Within DFT (PBEsol), pyroxene-type BiGaO3 (-1.2% axial strain in the [001] direction) (remark: without LO-TO splitting) is found to have a highest phonon wavenumber at q = 0 (without LO–TO splitting) of 706 cm-1.

CdGe2I6 (#12) was studied in r2SCAN+rVV10 (remark: without LO-TO splitting), where its highest phonon wavenumber at q = 0 (without LO–TO splitting) equals 169 cm-1.